GeN2OSi (100) (#4), slab thickness = 9.5 Å
functional: r²SCAN
electron affinity χ: 3.48 eV

O4Sc2Zn (#227)
functional: GGA-PBEsol
atomic volume: 11.8 Å3/atom

Al2AsGaSb2 (#44)
functional: HSE06@PBE
theoretical lowest direct bandgap: 1.219 eV

Mg2TeSe (P-4m2)
functional: GGA-PBEsol
average high-frequency dielectric constant: 5.239
long-wavelength index of refraction (isotropic average): 2.289

Si2Sr, (11-20) thin film, slab thickness of about 10 Å
functional: GGA-PBEsol
cell length a: 5.036 Å
b: 6.868 Å
mean nearest-neighbour (NN) spacing: 2.666 Å
separation of the outermost nuclei along the surface normal: 8.399 Å

body-centered tetragonal In (001), slab thickness = 15.7 Å
functional: GGA-PBEsol
WF: 4.00 eV
experiment: In (I4/mmm): work function = 4.09 eV (polycrystal, photoelectric effect)

GaIn3Se3Te (#156)
functional: PBE+D3(BJ)
cell length a: 4.033 Å
cell parameter along the c axis: 16.81 Å

C38-type AlGeMn (100), slab thickness = 5.8 Å
functional: GGA-PBEsol
mean nearest-neighbour (NN) spacing: 2.487 Å
film thickness (nucleus to nucleus): 4.161 Å
shortest nearest-neighbor distance: 2.441 Å

AlIrRuTi (#35), neutral Ir-on-Ti antisite, (110) biaxial strain ε = +3.6%, 32-atom cell, relative to the pure elements
functional: GGA-PBEsol
defect formation enthalpy ΔHf: 2.39 eV

CsOs2O6 (I41/amd), Sr substituting for Cs, 1 in 4
functional: GGA-PBE
substitution energy E_sub: -1.57 eV

rutile SnO2 (P42/mnm), (100) surface, 12.1 Å film
functional: HSE06@PBE
ionisation energy: 9.35 eV
experiment: SnO2 (P42/mnm): ionisation energy = 7.9 eV

MgPbSeTe (R3m), neutral Cu interstitial, 28-atom cell
functional: HSE
remark: doubtful
total spin moment ms of the cell: 1 μ_B

Br3Cl3Rb2Te (#42)
functional: GW (G0W0 from PBE)
theoretical bandgap energy: 3.07 eV

C3NbTaTi (#107), neutral Ti-on-Nb antisite, 30 atoms per supercell
functional: r²SCAN
average nearest-neighbor outward relaxation at the defect site: -0.022 Å
greatest distance moved by any host atom: 0.029 Å

AlB2InSb4 (010) (#8), slab thickness = 4.0 Å
functional: GGA-PBEsol
mean nearest-neighbour (NN) spacing: 2.330 Å
film thickness (nucleus to nucleus): 3.087 Å
shortest nearest-neighbor distance: 2.183 Å

MgY2C2 (P-6m2), (11-20) surface, 7.5 Å film
functional: GGA-PBEsol
remark: doubtful: the gap is so narrow that the bands may be crossed or inverted
theoretical lowest direct bandgap: 0.117 eV